Calculated properties

At the DFT-LDA level, rhombohedral Pd3PtSe8 (R-3) (remark: doubtful: it includes the strain energy of another functional's geometry) shows an energy of mixing from PdSe2 and PtSe2 in the Pbca structure of -2.376 meV/atom.
At the HSE06 hybrid DFT level, a (100)-oriented surface of monoclinic Bi2O2Se (C2/c) (8.3 Å thick layer) shows a surface energy of 0.12 J/m2.
At the r2SCAN meta-GGA level, hexagonal Ti3Ni3Ge2Si (P-62m) shows a density of states within about 0.2 eV of the Fermi level of 0.626 states/eV per atom.
According to HSE12, SrPdIn4 (P21/m) has a density of states within about 0.4 eV of the Fermi level of 0.322 states/eV per atom.
According to GW (G₀W₀@r2SCAN), monoclinic Mg3Sn5O8 (Pm) has a calculated widest gap near the Fermi level of 1.442 eV and a calculated gap between filled and empty levels of 1.442 eV.
According to r2SCAN meta-GGA, a (11-20)-oriented surface of hexagonal LiSrP (P-6m2) (4.2 Å thick layer) has a work function of 1.78 eV.
According to DFT (PBEsol), Ir substituting for Pt (site 4 of 4) in Pt9CuSn2 (P4/mmm) (1 in 18) has a density of states within about 0.4 eV of the Fermi level of 0.765 states/eV per atom.
According to HSEsol, neutral N in an interstitial position (N_i) in cubic Sr3LaFe4O12 (Im-3m) (40-atom host supercell) has a largest spin moment on one atom of 3.988 μB.
At the MACE-MPA-0 (machine-learned potential) level, hexagonal La3PdGa3Ge2 (P-62m) shows a formation energy of -0.78 eV/atom.
According to DFT-LDA, Ni2AuAl5 (P2) has a density of states within about 0.4 eV of the Fermi level of 0.317 states/eV per atom.
At the DFT (PBEsol) level, hexagonal MoAl5 (P6_322) shows a density of states within about 0.4 eV of the Fermi level of 0.201 states/eV per atom.
At the r2SCAN meta-GGA level, an ultrathin sheet of orthorhombic ordered Sn0.625Ge0.375O (Pmm2) (2 layers thick) (remark: doubtful) shows an ionization potential of 4.55 eV.
At the r2SCAN meta-GGA level, Ta substituting for Ge (7-fold site) in Pt3Ge2 (Cmcm) (1 in 12) shows a substitution energy of 0.40 eV.
At the r2SCAN+D3(BJ) level, N substituting for O (N_O) (site 1 of 3) in orthorhombic V3O7 (Pmmn) (substitution level 1/28) shows a substitution energy of 3.75 eV.
At the r2SCAN meta-GGA level, Cd substituting for Al (Cd_Al) in tau-MnAl (substitution level 1/16) (remark: doubtful) shows a substitution energy of 1.47 eV.
According to rSCAN, tetragonal ordered Pd4Te0.5S0.5 (P-4) has a density of states within about 0.4 eV of the Fermi level of 0.516 states/eV per atom.
At the DFT (PBEsol) level, neutral Pd on the Zn site (Pd_Zn) (site 1 of 5) in tetragonal Ca2PdZn7 (P-4m2) (30-atom supercell, referenced to the pure elements) shows a formation energy of -0.68 eV.
At the PET-OMat-S (machine-learned potential) level, the (010) surface of ZrTiSi4 (P-1) (5.0 Å film) shows a surface energy of 1.45 J/m2.
In experiments on Fe0.5Ni0.5 (alloy, Fm-3m), the ordered moment is 2.6 μB (for Fe, neutron diffraction and magnetometry). At the r2SCAN meta-GGA level, tetrataenite (NiFe) shows a density of states within about 0.4 eV of the Fermi level of 0.627 states/eV per atom, a spin polarisation near the Fermi level of -57.13 % and a largest spin moment on one atom of 2.955 μB.
At the HSE06 hybrid DFT level, a (001)-oriented surface of monoclinic Cs2PaF7 (C2/c) (7.0 Å thick layer) shows an ionization potential of 9.07 eV.
According to HSEsol, a sheet of HfVS2Se2 (Cm) (1 layer) has a calculated band gap of 0.00 eV.
At the HISS+SOC level, a (100)-cut slab of SrAu2Al2 (~9 Å thick, indexed on the ordered crystal's axes, outermost Al replaced by Ge) shows a calculated band gap of 0.00 eV.
According to vdW-DF-cx, a (11-20)-oriented surface of monoclinic ordered In0.8Al0.2P0.8Sb0.2 (Cm) (8.4 Å thick layer) (remark: doubtful: it includes the strain energy of another functional's geometry) has a surface energy of 0.63 J/m2.
According to HSE06 hybrid DFT, the (110) surface of MoGaO4 (I41md) (9.2 Å film) has an ionization potential of 5.78 eV.
At the r2SCAN+rVV10 level, Hf substituting for Ta (Hf_Ta) in tetragonal TaMnRh6 (P4/mmm) (substitution level 1/4) shows a density of states within about 0.4 eV of the Fermi level of 0.905 states/eV per atom, a spin polarisation near the Fermi level of 14.36 %, a net spin moment of the cell of 14.27 μB and a largest spin moment on one atom of 3.886 μB.
At the HISS level, a (100)-oriented surface of tetragonal Sc4CS3 (I4/mmm) (10.1 Å thick layer) (remark: doubtful: it includes the strain energy of another functional's geometry) shows a surface energy of 0.64 J/m2.
At the PBEsol+DMFT level, orthorhombic MnRhSi (Pnma) shows a largest lasting moment of a d shell in the paramagnet of 3.225 μB and a largest instantaneous moment of a d shell of 3.443 μB.
At the HSEsol level, a (11-20)-oriented surface of trigonal ordered Hg0.5Zn0.5Se0.25Te0.75 (P3m1) (10.9 Å thick layer) (remark: doubtful: it includes the strain energy of another functional's geometry) shows a surface energy of 0.20 J/m2.
At the r2SCAN+rVV10 level, Br substituting for Se (Br_Se) (site 1 of 3) in orthorhombic TaW3S2Se6 (Pmm2) (substitution level 1/12) shows a lattice constant a of 3.304 Å, a lattice constant b of 12.65 Å, a lattice constant c of 5.727 Å, a mean distance from the doped site to its 3 nearest neighbours of 2.597 Å and a change in volume per atom of -1.820 %.
At the r2SCAN+SOC level, a neutral vacancy on the W sublattice (V_W) (site 2 of 6) in orthorhombic ZrTaW14 (Cmmm) (32-atom host supercell) shows a density of states within about 0.4 eV of the Fermi level of 0.473 states/eV per atom.
According to PBEsol+U, a neutral S vacancy (next to 3 Cd and 1 Zn) in Cd3ZnS3Se (Amm2) (32-atom cell) has a calculated widest gap near the Fermi level of 1.370 eV and a calculated gap between filled and empty levels of 1.370 eV.
At the r2SCAN+SOC level, Nb substituting for Zr (Nb_Zr) in orthorhombic ordered Hf0.25Zr0.25Ti0.5Si2 (Pmm2) (substitution level 1/4) shows a density of states within about 0.4 eV of the Fermi level of 0.278 states/eV per atom.